Simulation summary

r2SCAN+rVV10 with HSE06 band edges gives Fm-3m Pt(111) on Fm-3m BaF2(111) (remark: this method failed a lab check: a barrier's change between two metals on one substrate) an electron barrier of 4.64 eV and a hole barrier of 4.20 eV.

r2SCAN+rVV10 with HSE06 band edges predicts that F-43m CuI (110) on R-3m RbYS2 (10-14) has a valence offset (film less substrate) of 1.37 eV and a conduction offset (film less substrate) of 0.705 eV.

r2SCAN+rVV10 with HSE06 band edges predicts that Fm-3m PbF2(110) on Fm-3m Rb2Se(110), fit 2 has a valence offset (film less substrate) of -2.12 eV and a conduction offset (film less substrate) of 0.675 eV.

DFT-r2SCAN gives orthorhombic perovskite scandium aluminate an energy of formation of -3.57 eV per atom.